First-principles data

PBE0 predicts that ordered In0.8Al0.2P0.6Sb0.2As0.2 (Pm) (remark: doubtful: it includes the strain energy of another functional's geometry) has a mixing energy relative to In4AlP3As2 and In4AlP3Sb2 in the R3m structure of 3.819 meV atom⁻¹.